DFT results

gas-phase oxygen transfer Rh(acac)(CO) + N2O → RhO(acac)(CO) + N2, acac: acetylacetonate by ωB97M-V//ωB97X-D3(BJ) (remark: this method missed its lab check on activation energies; part of the path wasn't followed, so the barrier may be higher) → ΔH‡ (298 K, triplet path, vs. separated reactants) 90.9 kJ/mol
a-InZnO (In:Zn = 1:1), O atom (of a hydroxyl; neighbours In at 2.12 Å (which has 5 O), In at 2.18 Å (5 O); H at 0.978 Å; 0.98 Å from the defect) at an O vacancy holding two H (charge +2; as one H on metal and a hydroxyl; the missing O was bonded to 3 In and 1 Zn; nearest metals Zn at 1.9 Å, In at 2.2 Å, In at 2.2 Å, In at 2.7 Å and Zn at 3.3 Å) by r²SCAN (remark: such values missed their lab check; a learned potential made the glass; the structure isn't a minimum in HSE06; the sign means little, as η is near 1) → ¹⁷O NMR quadrupolar coupling parameter C_Q -5.57 MHz, EFG asymmetry parameter η 0.86
an intermediate of the gas-phase silylation Ir(acac)(CO)2 + SiHCl3 → Ir(SiCl3)(CO)2 + Hacac, singlet, whose only reacting bonds are the old Ir-O and the new Ir-Si; Hacac: acetylacetone (enol), acac: acetylacetonate by PBE0-D3(BJ)//ωB97X-D3(BJ) (remark: not checked against measurements) → enthalpy relative to the separated reactants at 298 K -54.6 kJ/mol
α-cristobalite SiO2(101) with 4.9 single Si-OH groups per nm², reaction O-Ru(C5H5)* + N2H4 → O-Ru(NHNH2)* + CpH (co-reactant's ligand exchange; following O-H* + RuCp2 → O-Ru(C5H5)* + CpH; the grafted Ru is bonded to one O and one OH of the surface), 1.63 nm² cell by HSE06-D3(BJ)//r2SCAN+rVV10 (remark: not checked against measurements) → precursor-state adsorption energy before reaction (negative = bound) -1.56 eV, ΔE_rxn from the separated reactants to the separated products 2.45 eV, reaction energy for the lowest-energy site found, between separated reactants and separated products 1.61 eV, energy of reaction from isolated reactants to adsorbed products, before any product desorbs -0.06 eV, energy cost of desorbing the gaseous product from the surface 2.51 eV
an O vacancy with added N near the interface of amorphous HfO2 on amorphous In3GaZn2O8, 0.1 Å into the amorphous HfO2 from interface 1 by TASK (remark: one site in one model; includes a wider rearrangement of the stack; the same calculation in HSE06 missed its lab check) → E(+4/+1) − EV, with EV of amorphous In3GaZn2O8 0.51 eV
reaction Si(CH3)(OCH(CH2N(CH3)2)(CH3))* → SiOCH(CH2N(CH3)2)(CH3)* + CH3* on Cu(111) by optB88-vdW//rev-vdW-DF2 (remark: not checked against measurements) → reaction energy for separately adsorbed reactants and products 1.17 eV
Si3Ge (P-4m2) with C on 12.5% of the Ge sites (1.5×10²¹ cm⁻³), ordered alloy, periodic array of neutral dopants, at the undoped r2SCAN lattice, no spin-orbit coupling by r²SCAN (remark: not checked against measurements) → dopant scattering strength for electrons 0.20 eV from the band edge at scattering vector 1.14 Å⁻¹, as rms matrix element times cell volume 5 eV Å³
a single Ta adatom on Co(0001) by RPBE → d_min(adatom–Co) at the lowest-energy adsorption site 2.27 Å, elevation above the unadsorbed surface's outermost atom at the energetically lowest site 1.71 Å, Bader charge at the preferred adsorption site 0.68 e, absolute Hirshfeld spin moment of the adatom at its most stable site 0.76 Bohr magnetons, energy of the hcp hollow relative to the fcc hollow -0.258 eV